According to r²SCAN+rVV10, Mo2MnSe4S2 (Cc) has a per-atom electron population of the occupied Mn(3d) states of 5.4, an occupied Mn 3d band center relative to the valence band maximum of -3.47 eV, a per-atom electron population of the occupied Mo(4d) states of 5.2, an occupied Mo 4d band center relative to the valence band maximum of -2.97 eV, a per-atom electron population of the occupied Se(4p) states of 4.2 and an occupied Se 4p band center relative to the valence band maximum of -3.50 eV. At the r²SCAN level, Au2Ti5Si2 (Cmce) shows an average Bader charge of Ti of 1.32 e, an average Bader charge of Au of -1.58 e and an average Bader charge of Si of -1.73 e. At the r²SCAN level, InBiGeO5 (C2/c) shows an electric field gradient (EFG) Vzz at bismuth nuclei of -65.2 ×10²¹ V/m², an electric field gradient asymmetry η at the bismuth nucleus of 0.66, an absolute value of the nuclear quadrupole coupling constant of bismuth of 666 MHz, a highest NQR transition frequency for Bi of 107 MHz, an electric field gradient (EFG) Vzz at indium nuclei of -19.0 ×10²¹ V/m² and an electric field gradient asymmetry η at the indium nucleus of 0.86. At the r²SCAN level, ordered Ta0.5Nb0.5RuSb (Pm) shows a ⟨V_Bader⟩(Ta) of 15.8 Å3, a ⟨V_Bader⟩(Nb) of 15.4 Å3, a ⟨V_Bader⟩(Ru) of 20.1 Å3 and a ⟨V_Bader⟩(Sb) of 22.7 Å3. At the r²SCAN level, RuMn3V4 (Pmmm) (remark: metallic, and in good metals electrons carry most of the heat) shows a bulk-to-shear modulus ratio of 1.26, a longitudinal wave velocity of 5.62 km/s, a speed of sound (transverse waves) of 3.49 km/s, an average acoustic velocity of 3.85 km/s, a Debye temperature (ΘD) of 482 K and a κ_min of 1.2 W/mK. At the r²SCAN+SOC level, RbSi3BO8 (C2) shows a valence-band spin splitting of 0.00 meV and a conduction band spin-splitting energy of 0.00 meV. According to r²SCAN, Zn11CuNb (C2/m) has a volume per atom of 14.0 Å³ per atom. At the r²SCAN+rVV10 level, Sn2TaSe6 (C2/m) shows an unscreened free-carrier plasma energy ħω_p of 2.13 eV, a lowest unscreened intraband plasma energy over electric-field directions of 0.43 eV, a lowest plasmon excitation energy of 18.14 eV, a solar absorptivity of the opaque material of 64 %, a visible transmittance T_vis at a film thickness of 10 nm of 49 % and a hyperbolic bandwidth of 0.38 eV. At the r²SCAN level, BiNdBa2O6 (C2/m) shows a conduction-band effective mass of 0.44 mₑ. According to r²SCAN, Pt3Pd4Ni2 (C2/m) has an average Bader charge of Ni of 0.49 e, an average Bader charge of Pd of -0.01 e and an average Bader charge of Pt of -0.32 e. According to r²SCAN+rVV10, Cs3PbCd2Cl9 (P-3m1) has a conduction-band effective mass of 0.33 mₑ. According to r²SCAN+rVV10, La6AsS5 (C2/m) has a reflectivity at 450 nm of 22 %, a reflectivity at 550 nm of 10 %, a reflectivity at 633 nm of 32 % and a reflectivity at 650 nm of 40 %. According to r²SCAN, Zn3AuPd4 (P4/mmm) has a density of states at the Fermi level with spin-orbit coupling of 0.25 per eV per atom. At the r²SCAN level, YMnGa2 (Cmcm) shows a ⟨V_Bader⟩(Y) of 16.0 Å3, a ⟨V_Bader⟩(Mn) of 16.3 Å3 and a ⟨V_Bader⟩(Ga) of 21.3 Å3. According to r²SCAN, BiZrHfAs (P-6m2) has a density of states at the Fermi level with spin-orbit coupling of 0.24 per eV per atom. According to r²SCAN, NbTiRaNaO6 (F-43m) has a conduction-band effective mass of 0.60 mₑ. At the r²SCAN level, PbRb2O3 (Cmc21) shows an elastic modulus c44 of 24.1 GPa, an elastic modulus c55 of 8.5 GPa and an elastic modulus c66 of 12.6 GPa. According to r²SCAN+rVV10, ordered FeTe0.25Se0.75 (Amm2) has a computed minimum direct band gap of 0.61 eV and a computed Eg (with SOC) of 0.58 eV. According to r²SCAN, PrB4 (praseodymium tetraboride) (P4/mbm) has an average interband dielectric loss factor ε″ over the 800–2500 nm band of 31. At the r²SCAN level, Rh3RuV2 (P2/m) shows a total magnetic moment per atom of 0.00 μB per atom. At the r²SCAN+U level, YCrWO6 (Pna21) shows a per-atom electron population of the occupied Y(4d) states of 1.1, an occupied Y 4d band center relative to the valence band maximum of -3.78 eV, a per-atom electron population of the occupied Cr(3d) states of 4.0, an occupied Cr 3d band center relative to the valence band maximum of -2.11 eV, a per-atom electron population of the occupied W(5d) states of 3.0 and an occupied W 5d band center relative to the valence band maximum of -5.17 eV. At the r²SCAN+rVV10 level, Cs2HfBr4F2 (I4/mmm) shows a me* in the ab plane of 1.1 mₑ. According to HSE06, HfSr3Ge2O9 (P-3m1) has a computed VBM–CBM gap of 4.27 eV. According to r²SCAN, Pt2LiK2O6 (C2/m) has a free-carrier plasma frequency of 1.10 eV, a root-mean-square Fermi velocity of 1.16 ×10⁵ m/s, a ρ0 × λ of 51.1 ×10⁻¹⁶ Ω m², a minimum plasma energy ħω_p of 0.29 eV, a largest principal value of ωp of 1.48 eV and a ρλ product along the best axis of 28.5 ×10⁻¹⁶ Ω m².